Computed values

Within PBEsol on HSE06 geometries, Mg on Si's site next to a vacancy of Si in 4H-SiC [P63mc] (4H polytype, charge +1, spin 3/2, on the quasi-cubic site of Si and the quasi-cubic site of Si, about C1 symmetry, nucleus: Si with 4 C at 1.86 to 1.88 Å, 1.86 Å from the atom with the most spin) (remark: a state with opposed spins is lower; the ground state is unsure; the isotropic part lacks core polarization) is found to have an isotropic hyperfine interaction with the ²⁹Si nucleus of 7.56 MHz and a ²⁹Si dipolar hyperfine coupling T (A∥ = a_iso + 2T) of 0.37 MHz.
Within r2SCAN on HSE06 geometries, a substitutional cobalt impurity (Co_Si) in elemental silicon (charge -2, spin 3/2, about Td symmetry, nucleus: Si with 4 Si at 2.35 to 2.36 Å, 7.71 Å from the atom with the most spin, mean of 12 alike) (remark: sensitive to the k-mesh; the isotropic part lacks core polarization) is found to have an isotropic hyperfine interaction with the ²⁹Si nucleus of -2.02 MHz and a ²⁹Si dipolar hyperfine coupling T (A∥ = a_iso + 2T) of -0.33 MHz.
The vacancy–hydrogen complex (V_O–Hᵢ) in low quartz (silicon(IV) oxide) (charge 0, spin 1/2, about C1 symmetry, nucleus: Si with 3 O at 1.62 to 1.64 Å, with the most spin) was studied in DD-PBE0 on HSE06 geometries (remark: this charge is never the stable one; the isotropic part lacks core polarization), where its isotropic hyperfine interaction with the ²⁹Si nucleus equals -1190 MHz and its ²⁹Si dipolar hyperfine coupling T (A∥ = a_iso + 2T) equals -61.2 MHz.
Within DD-PBE0 on HSE06 geometries, a silicon-on-nitrogen antisite (Si_N) in β-trisilicon tetranitride [P6₃/m] (charge 0, spin 1/2, on the N site with 3 Si at a mean 1.73 Å, about C3h symmetry, nucleus: Si with 3 N at 1.72 to 1.73 Å and 1 Si at 2.12 Å, 2.12 Å from the atom with the most spin, mean of 3 alike) (remark: this charge is never the stable one; the isotropic part lacks core polarization) is found to have an isotropic hyperfine interaction with the ²⁹Si nucleus of 35.5 MHz and a ²⁹Si dipolar hyperfine coupling T (A∥ = a_iso + 2T) of 2.08 MHz.